Simulation summary

Q: What does DFT (r2SCAN) give for the (10-10) surface of PbCdSSe (space group P63mc) (10.7-Å-thick slab)?
A: The E_surf is 0.21 J/m².

Q: What does PET-OMAD-S (machine-learned potential) give for the (11-20) surface of Ga3AsSb2 (space group P3m1) (6.4-Å-thick slab)?
A: The E_surf is 0.52 J/m².